wurtzite AlN (P63mc), Sr on Al's site, charge +1, spin 1, about Cs symmetry, nucleus: N with 4 Al at 1.85 to 1.90 Å, 2.78 Å from the atom with the most spin, mean of 2 alike | HSE06 | smallest-magnitude principal value of the ¹⁴N hyperfine tensor 0.24 MHz | intermediate-magnitude principal value of the ¹⁴N hyperfine tensor 0.26 MHz | ¹⁴N hyperfine A-tensor eigenvalue with the largest absolute value 4.92 MHz | part of the ¹⁴N hyperfine constant a_iso due to core-electron spin polarization -1.46 MHz
wurtzite GaN, Ag-on-Ga substitution, charge +1, spin 3/2, about C3v symmetry, nucleus: N with 3 Ga at 1.95 to 1.96 Å and 1 Ag at 2.14 Å, 2.14 Å from the atom with the most spin, mean of 4 alike | HSE06 | smallest-magnitude principal value of the ¹⁴N hyperfine tensor 0.62 MHz | intermediate-magnitude principal value of the ¹⁴N hyperfine tensor 0.86 MHz | ¹⁴N hyperfine A-tensor eigenvalue with the largest absolute value 23.1 MHz | part of the ¹⁴N hyperfine constant a_iso due to core-electron spin polarization -8.81 MHz
BN (F-43m), Mn on B's site, charge -1, spin 5/2, about Td symmetry, nucleus: N with 4 B at 1.54 to 1.57 Å, 3.99 Å from the atom with the most spin, mean of 12 alike | HSE06 | smallest-magnitude principal value of the ¹⁴N hyperfine tensor 0.71 MHz | intermediate-magnitude principal value of the ¹⁴N hyperfine tensor 0.73 MHz | ¹⁴N hyperfine A-tensor eigenvalue with the largest absolute value 1.18 MHz | part of the ¹⁴N hyperfine constant a_iso due to core-electron spin polarization -0.06 MHz